Q: What does HSE06 at r2SCAN's lattice give for a Ge substitutional on Y neighboring H in an interstitial position in cubic yttrium sesquioxide (space group Ia-3) (charge +2, C1 symmetry, local vibrational mode: the highest of 3 found about its light atoms, mainly a stretch of O-H) (remark: rough, as the stretch pulls hard on its neighbours)?
A: The harmonic wavenumber ν̃ is 3392 cm⁻¹.